Calculated properties

With r2SCAN with HSE06 band edges, we obtain for a H interstitial defect (H_i) in ScWN3 [R3c] (defect formation energy minimized over growth conditions) a charge-state +1 formation energy (EF at the VB maximum) of -1.15 eV, a charge-state 0 formation energy (EF at the VB maximum) of 1.28 eV and a charge-state -1 formation energy (EF at the VB maximum) of 4.20 eV.

With r2SCAN+U, we obtain for a neutral Ca monovacancy (VCa) in CaNi2O4 [P2/c] (2e site (0, 0.14, 0.25), under Ca-rich conditions) a variation of the total magnetic moment of -2 Bohr magnetons.

Calculations on the (110) surface plane of Li4GeO4 (lithium orthogermanate) [Cmcm] (Li termination above 2 Li, from the bulk band edges) with HSE06 yield a VBM depth below vacuum of 6.25 eV.

Calculations on the (001) surface plane of RbFeS2 [Immm] (Rb termination above S) with r2SCAN+rVV10 yield a Δz of surface Rb (positive away from the slab center) of -0.20 Å.

With r2SCAN with HSE06 band edges, we obtain for O at the N position (ON) in Al2(CN2)3 [R-3c] (remark: further charges may be stable) a no. of unpaired e⁻ (charge +1) of 0.00, a no. of unpaired e⁻ (charge 0) of 1 and a no. of unpaired e⁻ (charge -1) of 0.00.

With r2SCAN+U, we obtain for the (001) surface plane of Ba2MnV2O8(OH) [P2_1/m] (2 O termination above Ba) a calculated energy gap at the surface of 1.00 eV.

Calculations on Pb at the Bi position (PbBi) in orthorhombic bismuth trisulfide (4c site (0.01, 0.25, 0.17)) with r2SCAN+rVV10 with HSE06 band edges (remark: further charges may be stable) yield a (+3/+1) CTL above the VBM of 0.40 eV, a (+3/+1) CTL below the CBM of 1.58 eV, a (+1/-1) CTL above the VBM of 0.72 eV and a (+1/-1) CTL below the CBM of 1.27 eV.

With r2SCAN, we obtain for the (010) surface of Cs4Zn3F10 [Cmce] (ending in CsF over Zn) a Δz of surface F (positive away from the slab center) of -0.03 Å and a Δz of surface Cs (positive away from the slab center) of -0.10 Å.

Calculations on F at the I position (FI) in RhTe6I3 [R-3c] (equilibrated with the crystal's decomposition phases) with r2SCAN+rVV10 with HSE06 band edges yield a midgap formation energy of 0.64 eV.

With HSE06, we obtain for the (10-11) surface plane of CaZn2As2 [P-3m1] (Zn termination above As, from the bulk band edges) an E_vac − E_CBM of 2.78 eV.

With r2SCAN with HSE06 band edges, we obtain for N at the O position (NO) in SrSnO3 (strontium tin oxide) [Imma] (8g site at (0.25, 0.04, 0.25)) (remark: The perfect crystal gains by a distortion that a defect or a carrier set off in another calculation, so it is probably unstable at 0 K, and these numbers are for the undistorted form) a no. of unpaired e⁻ (charge +1) of 2, a no. of unpaired e⁻ (charge 0) of 1 and a no. of unpaired e⁻ (charge -1) of 0.00.

With r2SCAN+U+rVV10, we obtain for the (112) surface plane of Rb3Mn2Cl7 [I4/mmm] (half a plane of Cl termination above Cl, Rb, half a plane of Cl and Mn) a γ_surf of 0.38 J m-2.